Simulation summary

According to HSE06, Pd3Cu (Pm-3m) (remark: doubtful: it includes the strain energy of another functional's geometry) has a formation energy of -0.1 eV/atom.
According to vdW-DF3-opt2, Ca4Ag2CN (#38) (remark: doubtful: it includes the strain energy of another functional's geometry) has a formation energy of -0.3 eV/atom.
According to SOGGA, V11Ru (Immm) (remark: doubtful: it includes the strain energy of another functional's geometry) has a formation energy of -0.1 eV/atom.
According to LDA, ZrNbO4 (#12) (remark: doubtful: it includes the strain energy of another functional's geometry) has a formation energy of -3.2 eV/atom.
According to r²SCAN, Al2VO5 (#63) has a formation energy of -3.0 eV/atom.
According to PBEsol, Co3Pt4Cu (#123) has a formation energy of -0.1 eV/atom.
At the PBEsol level, Sr3NiAl3Ge2 (#189) shows a formation energy of -0.4 eV/atom.
At the OFR2 level, ramsdellite titanium dioxide (#62) (remark: doubtful: it includes the strain energy of another functional's geometry) shows a formation energy of -3.1 eV/atom. In the lab, TiO2 (phase not stated) shows a formation enthalpy of -939.7 kJ/mol (298.15 K).
According to r²SCAN, ordered PbS0.5Se0.5 (#8) has a formation energy of -0.7 eV/atom.
At the PET-OMAD-S (machine-learned potential) level, BaMg2Ag4Zn (R-3m) shows a formation energy of -0.1 eV/atom.
According to r2SCAN+D3(BJ), a sheet of Ta2Te3 (#11) (1 layer) has a formation energy of -0.2 eV/atom.
According to WC, ordered Hf1.5Zr0.5BiAs (#156) (remark: doubtful: it includes the strain energy of another functional's geometry) has a formation energy of -0.7 eV/atom.